Calculated properties

Within r2SCAN, interstitial boron diffusion in Ti$_2$AlN in P6$_3$/mmc (at the highest-energy saddle point for 3D diffusion, B coordinated by 2 N) is found to have a shortest boron-nitrogen distance of 1.46 Å, a d(B–nearest ideal Ti site) of 1.45 Å and a B jump distance of 1.40 Å.